DFT results

gas-phase oxidative addition of PH3 to Pt(CH3)2 to form PtH(CH3)2(PH2) / ωB97X-D3(BJ) / Hirshfeld charge on the Pt in the first reactant: 0.17 e / P-H distance (reacting bond in the second reactant): 1.42 Å / P-H Mayer bond order (reacting bond in the second reactant): 0.98 / Hirshfeld charge on the P in the second reactant: 0.02 e
gas-phase oxidative addition Pt(CH3)2(cod) + H2S → PtH(CH3)2(cod)(SH), cod: 1,5-cyclooctadiene / ωB97X-D3(BJ) / Hirshfeld charge on the Pt in the first reactant: 0.36 e / S-H distance (reacting bond in the second reactant): 1.34 Å / S-H Mayer bond order (reacting bond in the second reactant): 0.99 / Hirshfeld charge on the S in the second reactant: -0.13 e
gas-phase oxidative addition of Cl2 to PtCl2(CO) to form PtCl4(CO) / ωB97X-D3(BJ) / Hirshfeld charge on the Pt in the first reactant: 0.41 e / Cl-Cl distance (reacting bond in the second reactant): 1.98 Å / Cl-Cl Mayer bond order (reacting bond in the second reactant): 1.10 / Hirshfeld charge on the Cl at the reaction site in the second reactant: 0 e